With PBEsol, we obtain for D019 MoIr3 (+0.75% (0001) biaxial strain) a DOS within ~0.2 eV of EF of 0.592 states/eV per atom, an elastic strain energy of 3.524 meV/atom and an average in-plane stress (tensile positive) of 5.296 GPa.

With r2SCAN, we obtain for triclinic Ba2IrBiO6 in P-1 (remark: doubtful) a DOS within ~0.2 eV of EF of 0.323 states/eV per atom, a spin polarization near EF of -99.79 % and a maximum local spin moment of 0.994 Bohr magnetons.

With r2SCAN, we obtain for tetragonal Si3CGe2 in I-4m2 a DOS within ~0.2 eV of EF of 0.040 states/eV per atom.

With mBEEF, we obtain for hexagonal TaW2ReP4 in P-6m2 a DOS within ~0.2 eV of EF of 0.452 states/eV per atom.

Calculations on hexagonal SrPt5 in P6/mmm (-2.4% (10-10) biaxial strain) with LAK yield a DOS within ~0.2 eV of EF of 0.517 states/eV per atom.

With LDA, we obtain for hexagonal MoNbS2Se2 in P-6m2 a DOS within ~0.2 eV of EF of 0.583 states/eV per atom.

With r2SCAN, we obtain for orthorhombic CaPtGe in Imm2 a DOS within ~0.2 eV of EF of 0.339 states/eV per atom.

Calculations on cubic ScCu4Al in F-43m with r2SCAN yield a DOS within ~0.2 eV of EF of 0.146 states/eV per atom, a directionally averaged bare plasma frequency of 1.772 eV and a direction-averaged ρλ of 71.80 10⁻¹⁶ Ω m².

Calculations on cubic Ti3Ge in Pm-3n with r2SCAN yield a DOS within ~0.2 eV of EF of 1.421 states/eV per atom, an arithmetic mean of the Voigt and Reuss shear moduli of 59.61 GPa, an E_Hill of 155.5 GPa, an elastic constant C11 of 234.8 GPa, an elastic constant C12 of 81.39 GPa and an elastic constant C44 of 50.32 GPa.

With PBEsol, we obtain for tetragonal Ta2Zr2Ru in I4/mmm a DOS within ~0.2 eV of EF of 1.017 states/eV per atom, an arithmetic mean of the Voigt and Reuss shear moduli of 42.65 GPa, an E_Hill of 115.1 GPa, an elastic constant C11 of 261.2 GPa, an elastic constant C12 of 119.0 GPa and an elastic constant C13 of 130.9 GPa.

With SCAN, we obtain for tetragonal Cr2In in I4/mmm a DOS within ~0.2 eV of EF of 0.735 states/eV per atom and a Fermi velocity averaged over the Fermi surface of 3.530 10⁵ m/s.

With PBEsol, we obtain for Au2Al in I4/mcm (remark: doubtful) a DOS within ~0.2 eV of EF of 0.213 states/eV per atom.

With HSE06, we obtain for tetragonal MoZn2Ga in P4/mmm a DOS within ~0.2 eV of EF of 0.436 states/eV per atom, a Fermi velocity averaged over the Fermi surface of 4.734 10⁵ m/s, an arithmetic mean of the Voigt and Reuss shear moduli of 67.62 GPa, an E_Hill of 176.0 GPa, an elastic constant C11 of 200.4 GPa and an elastic constant C12 of 128.9 GPa.

With r2SCAN, we obtain for orthorhombic CuGeTe in Pmn21 a DOS within ~0.2 eV of EF of 0.447 states/eV per atom, a directionally averaged bare plasma frequency of 4.754 eV and a direction-averaged ρλ of 14.40 10⁻¹⁶ Ω m².

Calculations on cubic Hf4BN3 in Pm-3m with r2SCAN+SOC yield a DOS within ~0.2 eV of EF of 0.259 states/eV per atom.

With vdW-DF-C09, we obtain for hexagonal NbIrGa in P-62m a DOS within ~0.2 eV of EF of 0.383 states/eV per atom.